Computed values

compound; space group; system; functional; remark; result; lab value
rock-salt strontium monoxide (001) surface; No. 225; 13.0 Å slab; SevenNet-0 (machine-learned potential); -; surface energy per unit area 0.46 J/m^2; -
WZ gallium monoarsenide (10-10) surface; -; 6.9 Å slab; LDA; -; E_vac − E_CBM 4.01 eV; GaAs (F-43m): electron affinity = 4.07 eV (300 K)
HgZnSeS; P3m1; -; PET-OMAD-S (machine-learned potential); -; "arithmetic mean of the Voigt and Reuss shear moduli 20.63 GPa; VRH-averaged elastic modulus E 55.35 GPa; C11 79.63 GPa; C12 43.91 GPa; C13 41.60 GPa; C33 117.0 GPa"; -
ScTaS6; No. 6; -; optB88-vdW; -; volume 19.7 Å³ per atom; -
AuCuSn2; Pnnm; (001) surface, 6.5 Å film; PBE; -; calculated band-gap energy 0.00 eV; -
ZrGeSi4N8; No. 12; -; r²SCAN; doubtful: it includes the strain energy of another functional's geometry; formation energy per atom -0.84 eV/atom; -
rock-salt titanium(III) nitride; -; -; LDA; doubtful: it includes the strain energy of another functional's geometry; formation energy per atom -2.26 eV/atom; formation enthalpy = -336.6 kJ/mol (NaCl type)
MnCoPd2 (110) surface; No. 47; 6.7 Å slab; PBE; -; "average nearest-neighbor distance ⟨d_NN⟩ 2.610 Å; film thickness t from the outermost nuclear positions 4.641 Å; minimum nearest-neighbour distance 2.567 Å"; -
RhCo (11-20) surface; No. 166; 6.5 Å slab; r²SCAN; -; WF 4.40 eV; -
In5AlAs6; No. 25; -; PET-OMat-S (machine-learned potential); -; volume 28.5 Å³ per atom; -
CdZnS2; P3m1; (11-20) surface, 7.9 Å film; HSE06+D3(BJ); -; ionization potential (IP) 6.80 eV; -
ordered PbZrSe2.5S0.5; No. 6; -; rev-vdW-DF2; -; "S–neighbour distance averaged over the 3 closest atoms 2.574 Å; Se–neighbour distance averaged over the 3 closest atoms 2.750 Å"; -
VW3Ge2Si6; C2/m; -; PBE; -; average DOS within approximately ±0.4 eV of the Fermi level 0.252 states/eV per atom; -
HfSnS4; I-4; -; PBE+rVV10L; -; "calculated widest band gap in the vicinity of the Fermi level 1.532 eV; calculated gap between the highest occupied and lowest unoccupied levels 1.532 eV"; -
TiOTe; No. 156; -; PBEsol; -; "a-axis length 3.295 Å; cell parameter along the c axis 5.940 Å"; -
ordered Ta0.75Nb0.25; No. 225; -; optB88-vdW; -; "average DOS within approximately ±0.4 eV of the Fermi level 1.346 states/eV per atom; max. Γ phonon freq. (computed cell) 181.2 cm^-1; mixing energy relative to Nb and Ta in the Im-3m structure 0.723 meV atom⁻¹"; -